monoclinic HfZrO₄ (Pc), substitutional Y impurity at the Zr site adjacent to H in an interstitial position, polar orthorhombic phase, Hf and Zr in alternate (001) planes, charge -2, C1 symmetry, local vibrational mode: the highest of 3 by DFT (r2SCAN) => ω_harm 1462 cm⁻¹, harmonic vibrational frequency (96-site supercell, single k-point) 1460 cm⁻¹, harmonic LVM frequency ω after D-for-H substitution at the defect 1047 cm⁻¹